DFT results

Compound & Space group & System & Method & Remark & Result & lab value \\
\hline
rhombohedral Cu$_2$MoBr$_6$ & R$\bar{3}$ & nanosheet, layer count 2 & r2SCAN+D3(BJ) & - & net magnetic moment μ 0.22 μ_B/atom & - \\
Hf4ZrSTe9 & - & neutral Te vacancy (site 7 of 9) in a sheet, 30-atom cell & hybrid DFT (HSE06) & - & calculated gap between the highest occupied and lowest unoccupied levels 0.000 eV & - \\
monoclinic HfSn$_2$S$_2$Se$_4$ & C2/m & nanosheet, 1L & rVV10 & - & cleavage energy E$_{cl}$ 0.35 J m⁻² & - \\
tetragonal ZrTiO$_4$ & I$\bar{4}$m2 & - & hybrid DFT (HSE06) & - & lattice parameter along the a axis 3.882 Å; c 10.17 Å; density 4.402 g cm⁻³; mean distance to the closest neighbouring atom 1.977 Å; mean interatomic distance between titanium and its 6 nearest neighbouring atoms 1.971 Å & ZrTiO4 (orthorhombic, Pbcn): density = 5.15 g/cm³ (theoretical density from unit cell) \\
trigonal Ba$_3$Pb$_2$Nb$_4$O$_{15}$ & P3m1 & - & DFT (PBEsol) & - & formation energy per atom -2.67 eV per atom & - \\
InGa6N7 & R3 & - & hybrid DFT (HSE06) & - & calculated largest spacing between adjacent energy levels near the Fermi level 2.512 eV; calculated gap between the highest occupied and lowest unoccupied levels 2.512 eV & - \\
hexagonal CsRbY$_2$Se$_4$ & P$\bar{6}$m2 & - & DFT (PBEsol) & - & bulk elastic modulus 39 GPa & - \\
hexagonal TiNi$_2$Al & P6$_3$/mmc & thallium incorporated on the aluminum sublattice (Tl$_{\mathrm{Al}}$), 1-in-8 replacement & DFT (r2SCAN) & - & lattice parameter along the a axis 4.026 Å; c 7.582 Å; average distance from the impurity site to the 6 nearest atoms 2.524 Å; relative change in volume per atom 1.928 % & - \\
hexagonal Mg$_3$YCu$_3$(0001) & P6$_3$/m & 10.9 Å thick & DFT (PBEsol) & - & electron work function 3.75 eV & - \\
BaCa3Pt6Cu2 & R3m & - & SevenNet-0 (machine-learned potential) & - & bulk elastic modulus 115 GPa & - \\
BaRhCu$_2$ & - & (11$\bar{2}$0)-oriented slab, thickness t ≈ 8 Å (ordered-cell indices), Ag substitution at the outermost Cu sites & DFT (PBEsol) & - & mean distance to the closest neighbouring atom 2.636 Å; thickness t measured between outermost atomic centres 6.960 Å; distance from a substituted site to the nearest host atom in the film 2.555 Å & - \\
monoclinic SrCrF$_5$ & C2/c & oxygen incorporated on the fluorine sublattice (O$_{\mathrm{F}}$) (site 3 of 3), 1-in-20 replacement & DFT (PBEsol) & - & net spin magnetization integrated over the cell 11 Bohr magnetons; largest single-site spin moment (m$_{max}$) 2.464 Bohr magnetons & - \\
orthorhombic ZnO(0 0 1) & Pnma & 13.0 Å thick & DFT (r2SCAN) & - & calculated energy gap 1.31 eV & bulk ZnO (P63mc): band gap = 3.37 eV (300 K) \\
tetragonal BaCu$_2$O$_2$ & I4$_1$/amd & lead incorporated on the copper sublattice (Pb$_{\mathrm{Cu}}$), 1-in-12 replacement & DFT (LDA) & doubtful & calculated largest spacing between adjacent energy levels near the Fermi level 0.307 eV & - \\
rhombohedral Mg$_3$Zr$_2$ & R$\bar{3}$m & hafnium incorporated on the zirconium sublattice (Hf$_{\mathrm{Zr}}$), 1-in-14 replacement & DFT (r2SCAN) & - & DOS near E$_F$ (about ±0.4 eV) 0.693 states/eV per atom & - \\
hexagonal LaRu(11$\bar{2}$0) & P6$_3$/mmc & 9.7 Å thick & DFT (PBEsol) & - & surface energy 1.11 J m⁻² & - \\
hexagonal SiGe & P$\bar{6}$m2 & - & SevenNet-l3i5 (machine-learned potential) & - & mean atomic volume 22.0 A^3/atom & - \\
orthorhombic GaAlNAs & P222$_1$ & neutral vacancy on the arsenic sublattice (V$_{\mathrm{As}}$), simulation box of 32 atoms & DFT (LDA) & - & DOS near E$_F$ (about ±0.4 eV) 0.142 states/eV per atom & - \\
orthorhombic Al$_8$P$_6$AsSb & Amm2 & neutral vacancy on the aluminum sublattice (V$_{\mathrm{Al}}$) (next to 1 As and 3 P), 32-atom cell, μ$_i$ = μ$_i$(pure element) & DFT (r2SCAN) & - & E$_{form}$ 4.97 eV & - \\
monoclinic CoCr$_2$Te$_4$ & C2/m & - & hybrid DFT (HSE06) & - & calculated energy gap 0.00 eV & - \\
trigonal Pd$_{25}$Ge$_9$ & P$\bar{3}$ & antimony incorporated on the germanium sublattice (Sb$_{\mathrm{Ge}}$) (8-fold site), 1-in-9 replacement & PET-MAD-S 1.6 (machine-learned potential) & - & substitution energy 0.30 eV & - \\
monoclinic Y$_2$Sc$_4$AlIn$_3$N$_{10}$ & C2 & - & DFT (r2SCAN) & - & mean atomic volume 12.2 A^3/atom & - \\
MgPb2SSe2 & Imm2 & (100) surface, 6.1 Å film & r2SCAN+SOC & - & electron work function 4.36 eV & - \\
monoclinic Y$_2$Ir$_3$Si$_5$ & C2/c & - & DFT (PBEsol) & - & DOS near E$_F$ (about ±0.4 eV) 0.361 states/eV per atom & - \\